First-principles data

With PET-MAD-S 1.6 (machine-learned potential), we obtain for InPd2Au in P4/mmm a lowest zone-center optical phonon frequency (negative if imaginary) of 84.28 cm-1.

With MACE-MPA-0 (machine-learned potential), we obtain for TaNbW2Mo8 in P-1 (remark: without LO-TO splitting) a highest optical phonon frequency at Γ of 254 cm-1.

With HISS, we obtain for Pd3PtAg4 in C222 a calculated band-gap energy of 0.00 eV.

Calculations on BaAlGeF in P4/nmm with SG4 yield a lowest zone-center optical phonon frequency (negative if imaginary) of 75.27 cm-1.

With r²SCAN, we obtain for ordered CdS0.5Se0.25Te0.25 in R3m a volume of 28.5 Å^3/atom.

Calculations on PtVTe4 in P-3m1 with rVV10 yield a bulk modulus B_0 of 47 GPa.

Calculations on KMg4SbBi2 in P4/mmm (+2.4% uniaxial strain along [001], other dimensions held) with HSE yield a calculated E_g (direct) of 1.350 eV, a ΔE vs. the undeformed cell of 1.864 meV/atom and a σ (uniaxial, tension positive) of 0.760 GPa.

With r²SCAN, we obtain for Lu3Li2NaS6 in C2/m a formation energy per atom of -2.11 eV per atom.